Calculated properties

surface reaction CH2CHCH2O* + O* ⟶ CH2CHCHO* + OH* on the Ru(0001) slab by rev-vdW-DF2 => d_TS(C-H), breaking bond 1.58 Å, TS H···O distance (bond formation) 1.26 Å, ν_imag of the transition state (magnitude, slab frozen) 1435 cm^-1, net charge on the adsorbate at the saddle point (Bader partitioning) -1.29 e, zero-point energy contribution to the forward activation barrier -0.17 eV